First-principles data

crystal & symmetry & method & density of states within about 0.2 eV of the Fermi level [states/eV per atom] \\
\hline
MgLaAg2Ga2 & P-3m1, no. 164 & r2SCAN+D3(BJ) & 0.537 \\